Calculated properties

compound, symmetry, method, mean distance from As to its 2 nearest neighbours [Å], mean distance from P to its 2 nearest neighbours [Å]
ordered CaAs0.25P1.75, "Cm, monoclinic", r2SCAN meta-GGA, 2.445, 2.279